Q: What does r2SCAN+rVV10 give for ReTeS (space group F-43m)?
A: The ΔHf is -0.45 eV atom⁻¹.

Task: estimate the optB86b-vdW result for TlKCl4 (space group I41/a).
Answer: ΔHf -1.32 eV atom⁻¹